DFT results

| crystal | symmetry | observed | theory | computed electronic band gap [eV] |
|---|---|---|---|---|
| stannite Cu2ZnGeS4 | I-42m | band gap = 2.25 eV (stannite, 300 K, direct) | DFT-LDA | 0.4 |